Calculated properties

bare silicon (001) surface with a 2×1 reconstruction, band of the rock of SiH3 bonded to C (mixed with the motion of the slab's own bonds; skeletal bend at C bonded to four Si; the lower in wavenumber of 2 such; one mode per cell) at the reacting site after the step SiH4(g) → SiH3* + H* (at the two atoms of one dimer (bare Si and bare C)), 2.4 nm² cell
functional: PBEsol
remark: the product may have lower forms
harmonic normal-mode frequency: 522 cm^-1

α-cristobalite SiO2(101) surface with 4.9 single silanol groups per nm², band of the bend of OH bonded to Si (mixed with the Si-O stretch of OH bonded to Si; motion of the slab's own bonds; the higher in wavenumber of 2 such; 4 modes per cell) at the reacting site before the step O-H* + SiPh(OMe)3 → O-SiPh(OMe)2* + MeOH, 1.6 nm² cell
functional: PBEsol
remark: such values missed their lab check in r2SCAN+rVV10
intensity-weighted average harmonic wavenumber: 969 cm^-1